PBE0-D3(BJ)//ωB97X-D3(BJ) predicts that the exchange reaction WH2(O)F2(g) + AlH3(g) → WH3(O)F(g) + AlH2F(g) (remark: not checked against measurements) has an enthalpy of reaction at 298 K of -95.1 kJ/mol.
RPBE on r2SCAN geometries gives the recoil ejection of F from the surface of monoclinic ZrO2(-111), initially bare, with O replaced by 2 F at 0.8 per nm² (kick along the outward normal to the F atom, which has 2 F-Zr bonds to the surface and lies 0.18 Å below the highest atom, 1.33 nm² cell at 0 K) (remark: not checked against measurements) an unrelaxed binding energy of F (cost of removal as a neutral atom, all atoms fixed) of 6.74 eV.
r2SCAN+rVV10 predicts that Hf0.5Zr0.5O2 (Pca2₁) doped with Ce at 6.25% of the cation sublattice ((001) film at +3% biaxial strain, one quasi-random Hf15Zr15Ce2O64 cell, lowest unconstrained path found for polarization reversal in 32 formula units) (remark: not checked against measurements; the path passes a structure below both polar states; its saddle is one of uniform reversal) has a ferroelectric switching energy barrier of 6.2 meV per formula unit.
HSE06 (relaxed in HSE06) + transition-state theory with r2SCAN prefactors gives hydrogen interstitial (H_i) in amorphous Ga-Zn oxide with Ga:Zn = 1:5 (150-atom sample no. 5) (remark: a learned potential made the glass; the activation energy is too high, to judge by measurements) a log10 of the defect diffusion coefficient in cm²/s for charge state +1 at 100 °C of -17.8.